Calculated properties

According to DFT (LDA), the (010) surface plane of VBiN2F2 (Cmmm) (15.1 Å thin film) (remark: doubtful: it includes the strain energy of another functional's geometry) has a surface energy of 0.32 J/m2.
According to DFT-PBE, a neutral H interstitial in NbO2 (I41/a) (24-atom cell, O-rich) has a defect formation energy of 0.98 eV.